{"formula": "CdNiC₂O₆", "sg": "R3̄", "case": "neutral Cd vacancy, supercell size: 40 atoms", "xc": "r2SCAN", "total magnetization of the cell [μB]": 6, "largest on-site spin moment [μB]": 1.667}
{"formula": "WAlO₄", "sg": "Cmmm", "case": "W-site Re, substitution level 1/4", "xc": "r2SCAN", "total magnetization of the cell [μB]": 1}
{"formula": "InGa₄NAs₄", "sg": "R3m", "case": "neutral Ga vacancy (site 1 of 4), supercell size: 40 atoms", "xc": "PBEsol", "remark": "doubtful", "total magnetization of the cell [μB]": 0.271, "largest on-site spin moment [μB]": 0.031}
{"formula": "AgC₂N₃ (silver dicyanamide)", "sg": "Pnma", "case": "C-site As (site 2 of 2), substitution level 1/16", "xc": "OFR2", "total magnetization of the cell [μB]": 1, "largest on-site spin moment [μB]": 0.423}
{"formula": "ordered In₀.₂₅Al₀.₇₅N", "sg": "R3m", "case": "Al-site Cd (site 1 of 3), substitution level 1/12", "xc": "r2SCAN", "remark": "doubtful: the moment doesn't fit the electron count, so bands are partly filled on this k-mesh", "total magnetization of the cell [μB]": 0.750, "largest on-site spin moment [μB]": 0.184}
{"formula": "CrAsO₄ (chromium arsenate)", "sg": "Pnma", "case": "Cr-site Mg, substitution level 1/8", "xc": "PBEsol", "total magnetization of the cell [μB]": 20, "largest on-site spin moment [μB]": 2.405}
{"formula": "elpasolite-type K₂LiFeF₆", "case": "neutral K vacancy, supercell size: 30 atoms", "xc": "HISS", "total magnetization of the cell [μB]": 14}
{"formula": "Lu₂Ti₂O₇ (lutetium titanate)", "sg": "C2/m", "case": "Lu-site Ca, substitution level 1/6", "xc": "PBEsol", "remark": "doubtful: the moment doesn't fit the electron count, so bands are partly filled on this k-mesh", "total magnetization of the cell [μB]": 0.624, "largest on-site spin moment [μB]": 0.053}
{"formula": "CsTlCl₂", "sg": "R3m", "case": "Tl-site Cd, 14.3% Cd doping", "xc": "r2SCAN", "total magnetization of the cell [μB]": 1, "largest on-site spin moment [μB]": 0.388}
{"formula": "half-Heusler TaCoSn", "sg": "F4̄3m", "case": "Sn-site P, substitution level 1/8", "xc": "optPBE-vdW", "remark": "doubtful", "total magnetization of the cell [μB]": 0.368, "largest on-site spin moment [μB]": 0.035}
{"formula": "Bi₂Si₃O₉", "sg": "P6₃/m", "case": "Bi-site Er, substitution level 1/4", "xc": "r2SCAN", "total magnetization of the cell [μB]": 3, "largest on-site spin moment [μB]": 2.944}
{"formula": "AgAlS2", "sg": "P3m1", "case": "Mo substituting for Ag, 1 in 9", "xc": "r2SCAN", "total magnetization of the cell [μB]": 5, "largest on-site spin moment [μB]": 3.076}
{"formula": "VTeSe₄", "sg": "C2/m", "case": "Te-site Po, substitution level 1/6", "xc": "HSE03", "total magnetization of the cell [μB]": 6.379, "largest on-site spin moment [μB]": 1.713}
{"formula": "WMo2VTe8", "sg": "P-6m2", "case": "Cr substituting for W, 1 in 4", "xc": "vdW-DF2", "remark": "doubtful: the moment doesn't fit the electron count, so bands are partly filled on this k-mesh", "total magnetization of the cell [μB]": 3.807, "largest on-site spin moment [μB]": 0.953}
{"formula": "AlVO₄ (aluminum vanadate)", "sg": "F4̄3m", "case": "vanadium-site Ti, 25% Ti doping", "xc": "PBEsol", "total magnetization of the cell [μB]": 1, "largest on-site spin moment [μB]": 0.156}
{"formula": "EuFCl", "sg": "P4/nmm", "case": "Cl-site S, substitution level 1/8", "xc": "PBEsol", "total magnetization of the cell [μB]": 55, "largest on-site spin moment [μB]": 6.706}
{"formula": "MgTiTa₂O₈", "sg": "C2", "case": "Ti-site Nb, substitution level 1/4", "xc": "PBEsol", "remark": "doubtful: the moment doesn't fit the electron count, so bands are partly filled on this k-mesh", "total magnetization of the cell [μB]": 0.624, "largest on-site spin moment [μB]": 0.132}
{"formula": "wurtz-stannite MgCu₂SiSe₄", "case": "Si-site Re, substitution level 1/4", "xc": "MS-B86bl", "total magnetization of the cell [μB]": 0.996, "largest on-site spin moment [μB]": 0.613}
{"formula": "ordered Ge₀.₁₂₅Si₀.₈₇₅", "sg": "P4̄m2", "case": "neutral Ge vacancy, supercell size: 64 atoms", "xc": "LDA", "remark": "doubtful", "total magnetization of the cell [μB]": 0.243, "largest on-site spin moment [μB]": 0.034}
{"formula": "SrCoO₆At", "sg": "P312", "case": "neutral O self-interstitial, supercell size: 27 atoms", "xc": "r2SCAN", "total magnetization of the cell [μB]": 2, "largest on-site spin moment [μB]": 1.340}
{"formula": "sillimanite (Al₂SiO₅)", "case": "Al-site Cu (6-fold site), substitution level 1/8", "xc": "PBEsol", "total magnetization of the cell [μB]": 2, "largest on-site spin moment [μB]": 0.996}
{"formula": "RhSbSe₄", "case": "Se-site As (next to 1 Rh and 2 Sb) in a sheet, substitution level 1/24", "xc": "WC", "remark": "doubtful", "total magnetization of the cell [μB]": 0.484, "largest on-site spin moment [μB]": 0.035}
{"formula": "Ga₃Al₂As₃Sb₂", "sg": "Imm2", "case": "neutral As self-interstitial, supercell size: 30 atoms", "xc": "HLE17", "remark": "doubtful: the moment doesn't fit the electron count, so bands are partly filled on this k-mesh", "total magnetization of the cell [μB]": 0.561, "largest on-site spin moment [μB]": 0.116}
{"formula": "IrCoPt", "sg": "I4mm", "case": "Ir-site Mn, substitution level 1/18", "xc": "r2SCAN", "remark": "doubtful", "total magnetization of the cell [μB]": 2.835}
{"formula": "ordered Mg₀.₇₅Hg₀.₂₅S", "sg": "Cmmm", "case": "S-site P (next to 2 Hg and 4 Mg), substitution level 1/16", "xc": "r2SCAN", "remark": "doubtful: the moment doesn't fit the electron count, so bands are partly filled on this k-mesh", "total magnetization of the cell [μB]": 0.556, "largest on-site spin moment [μB]": 0.120}
{"formula": "Mg₄Sn₃Ge₃O₁₆", "sg": "P3m1", "case": "neutral Mg vacancy (site 1 of 4), supercell size: 26 atoms", "xc": "PBEsol", "total magnetization of the cell [μB]": 2, "largest on-site spin moment [μB]": 0.351}
{"formula": "YIn6GaN8", "sg": "P-42m", "case": "Hg substituting for In (site 3 of 3), 1 in 12", "xc": "r²SCAN+rVV10", "total magnetization of the cell [μB]": 1, "largest on-site spin moment [μB]": 0.164}
{"formula": "pyrochlore lutetium stannate", "case": "Lu-site Sr, substitution level 1/8", "xc": "PBEsol", "remark": "doubtful: the moment doesn't fit the electron count, so bands are partly filled on this k-mesh", "total magnetization of the cell [μB]": 0.573, "largest on-site spin moment [μB]": 0.029}
{"formula": "HfZrS3Te", "sg": "P2/m", "case": "Nb substituting for Hf (4-fold site), 1 in 4", "xc": "PBEsol", "remark": "doubtful", "total magnetization of the cell [μB]": 0.190, "largest on-site spin moment [μB]": 0.165}
{"formula": "alpha-quartz germanium dioxide", "case": "Ge-site Ni, substitution level 1/9", "xc": "r²SCAN+rVV10", "total magnetization of the cell [μB]": 4, "largest on-site spin moment [μB]": 2.094}
{"formula": "CsCrP2S7", "sg": "C2", "case": "Cl substituting for S (site 1 of 4), 1 in 28", "xc": "SOGGA", "total magnetization of the cell [μB]": 11, "largest on-site spin moment [μB]": 2.814}
{"formula": "K₂P₃", "sg": "Fmmm", "case": "neutral P vacancy (4-fold site), supercell size: 30 atoms", "xc": "r2SCAN", "total magnetization of the cell [μB]": 1, "largest on-site spin moment [μB]": 0.147}